## AlNbC2 in R-3m, (11-20) facet, film thickness 7.8 Å
HSE06 results
remark: doubtful
density of states within about 0.2 eV of the Fermi level: 0.193 states/eV per atom

## W3Mo2Ni in Amm2
PBEsol results
density of states within about 0.2 eV of the Fermi level: 0.833 states/eV per atom

## ordered In0.8Al0.2As0.6Sb0.4 in Cm, (010) facet, film thickness 4.4 Å
HSE06 results
remark: doubtful: it includes the strain energy of another functional's geometry
surface energy: 0.40 J/m²

## ordered Hg0.5Zn0.5S in Pna21
PET-OMAD-S (machine-learned potential) results
formation energy: -0.50 eV per atom

## SrPb2O2Cl2 in C2/m, sheet, 1 layer
r2SCAN+rVV10 results
ionization energy: 6.40 eV

## Ga8Al4As2BiSb9 in Cm, large pair separation
r2SCAN results
shortest distance between the two Bi atoms: 7.559 Å

## BaCaTe4 in P4/nbm, (100) surface, 13.8 Å film
PET-MAD-S 1.6 (machine-learned potential) results
surface energy: 0.42 J/m²

## In2GaAl3As6 in P3m1, germanium on the indium site (Ge_In) (site 2 of 2), 1 in every 8 substituted
PBEsol results
substitution energy: 0.84 eV